First-principles data

## splitting of surface-bound NH into hydrogen and nitrogen adatoms on the (111) face of rhodium precovered with 4.0 carbon atoms per square nanometer, A = 1.01 nm²
harmonic transition-state theory on RPBE//rev-vdW-DF2 results
log₁₀(k_−1/s⁻¹), reverse step, per site with θ = 1 for each reacting adsorbate, T = 300 °C: 5.6

## HCOOH* + Cl* -> HCOO* + HCl* on Ir (111)
harmonic transition-state theory on RPBE//rev-vdW-DF2 results
remark: a lower minimum than the products' lies just after the saddle
log₁₀(k_−1/s⁻¹), reverse step, per site with θ = 1 for each reacting adsorbate, T = 300 °C: 12.5

## splitting of an adsorbed H₂ molecule into 2 H adatoms on F-precovered Mo(110), F coverage 10.7 nm⁻², A = 1.12 nm²
harmonic transition-state theory on RPBE//rev-vdW-DF2 results
remark: the layer has a lower arrangement that the search missed
log₁₀(k_−1/s⁻¹), reverse step, per site with θ = 1 for each reacting adsorbate, T = 300 °C: 2.7
log10 of the unblocked reaction probability per gas-surface encounter at 300 °C (no blocking by the layer): -4.0

## surface reaction SiFI* → SiI* + F* on the Si-terminated IrSi(011) surface (axes b < a < c)
harmonic transition-state theory on rev-vdW-DF2 results
remark: this method missed its lab check on barriers; an adsorbate has partly split
log₁₀(k_−1/s⁻¹), reverse step, per site with θ = 1 for each reacting adsorbate, T = 300 °C: 8.4

## the reaction NH2* + NH* → NH3* + N* on N/Ti-terminated TiN(100)
harmonic transition-state theory on RPBE//rev-vdW-DF2 results
remark: a lower minimum than the products' lies just after the saddle
log₁₀(k_−1/s⁻¹), reverse step, per site with θ = 1 for each reacting adsorbate, T = 300 °C: 10.8

## WCl₅(a) + AlH₃Cl(a) → WHCl₅(a) + AlH₂Cl(a) on a W(110) surface
harmonic transition-state theory on RPBE//rev-vdW-DF2 results
remark: a pose with a barely broken bond is lower; the barrier may be far too high, as the path may not begin at the reactant's lowest pose; only an estimate, as no saddle converged
log₁₀(k_−1/s⁻¹), reverse step, per site with θ = 1 for each reacting adsorbate, T = 300 °C: 2.7

## bond-breaking step that turns adsorbed SiCl₃CH₂CHCH₂ into adsorbed SiCl₂CH₂CHCH₂ plus chlorine adatom on Co/Si-terminated CoSi(100)
harmonic transition-state theory on rev-vdW-DF2 results
remark: this method missed its lab check on barriers; DFT didn't follow the whole path
log₁₀(k_−1/s⁻¹), reverse step, per site with θ = 1 for each reacting adsorbate, T = 300 °C: 0.2
log10 of the probability of reaction per surface impingement from the gas at 300 °C: 0.0

## H loss from CHCHCCHC* to give CHCCCHC* and H* on Si-terminated C49-TiSi₂(021) (a axis shortest, b axis longest)
harmonic transition-state theory on RPBE//rev-vdW-DF2 results
remark: the surface itself rearranges; the saddle has no imaginary mode on a rigid slab
log₁₀(k_−1/s⁻¹), reverse step, per site with θ = 1 for each reacting adsorbate, T = 300 °C: 3.3

## elementary reaction Ta(NH₂)Br₄* + H* → Ta(NH₂)Br₃* + HBr* on ε-TaN(101̄1) with N termination
harmonic transition-state theory on RPBE//rev-vdW-DF2 results
remark: a reactant or product has no intact minimum
log₁₀(k_−1/s⁻¹), reverse step, per site with θ = 1 for each reacting adsorbate, T = 300 °C: -1.9

## bond-breaking step that turns adsorbed CHNH₂ into adsorbed CHNH plus hydrogen adatom on Hf/N-terminated HfN(100)
harmonic transition-state theory on rev-vdW-DF2 results
remark: this method missed its lab check on barriers; the program warned about an electronic state
log₁₀(k_−1/s⁻¹), reverse step, per site with θ = 1 for each reacting adsorbate, T = 300 °C: -0.4

## reaction of Al(CH₃CH(CH₂)CH₃)3* with Ta(CH₃)₃Cl₂* to form Al(CH₃CH(CH₂)CH₃)3Cl* and Ta(CH₃)₃Cl* on Al-terminated Al₃Ta(110)
harmonic transition-state theory on r²SCAN+rVV10//rev-vdW-DF2 results
remark: the same calculation in rev-vdW-DF2 missed its lab check on barriers
log₁₀(k_−1/s⁻¹), reverse step, per site with θ = 1 for each reacting adsorbate, T = 300 °C: -2.1

## AlH₂F_ad → AlHF_ad + H_ad on Al-terminated γ-TiAl (110)
harmonic transition-state theory on optB88-vdW//rev-vdW-DF2 results
remark: the same calculation in rev-vdW-DF2 missed its lab check on barriers
log₁₀(k_−1/s⁻¹), reverse step, per site with θ = 1 for each reacting adsorbate, T = 300 °C: 8.9
log10 of the probability of reaction per surface impingement from the gas at 300 °C: 0.0

## the reaction Mo(PF3)4* → Mo(PF3)3* + PF3* on Si-terminated tetragonal MoSi2(112)
harmonic transition-state theory on r²SCAN+rVV10//rev-vdW-DF2 results
remark: the same calculation in rev-vdW-DF2 missed its lab check on barriers
log₁₀(k_−1/s⁻¹), reverse step, per site with θ = 1 for each reacting adsorbate, T = 300 °C: 4.0

## splitting of surface-bound O₃ into surface-bound O₂ and O on the ruthenium (0001) surface already carrying 1.9 cyclopentadienyl ligands per square nanometer, A = 1.59 nm²
harmonic transition-state theory on rev-vdW-DF2 results
remark: this method missed its lab check on clean surfaces' barriers; an adsorbed state may be short-lived; no saddle, as the path falls straight to the products; may be too fast, as any rise to the separated fragments isn't counted; a reactant or product has no intact minimum
log₁₀(k_−1/s⁻¹), reverse step, per site with θ = 1 for each reacting adsorbate, T = 300 °C: -12.6

## *CH₂C(CH)CH₂ → *CH₂CCH₂ + *CH on the Si-terminated (112) facet of tetragonal-phase WSi₂
harmonic transition-state theory on rev-vdW-DF2 results
remark: this method missed its lab check on barriers; the surface itself rearranges; the barrier may be too low, as DFT didn't follow the whole path
log₁₀(k_−1/s⁻¹), reverse step, per site with θ = 1 for each reacting adsorbate, T = 300 °C: 1.6

## the reaction SiClI3* → SiClI2* + I* on Ni-terminated δ-Ni2Si(100) (axes b < a < c)
harmonic transition-state theory on r²SCAN+rVV10//rev-vdW-DF2 results
remark: the same calculation in rev-vdW-DF2 missed its lab check on barriers; a bond is so stretched that an adsorbate may be little more than its pieces; the saddle has no imaginary mode on a rigid slab; the barrier may be too low, as DFT didn't follow the whole path; the saddle is mainly another motion than the bond's breaking
log₁₀(k_−1/s⁻¹), reverse step, per site with θ = 1 for each reacting adsorbate, T = 300 °C: -8.4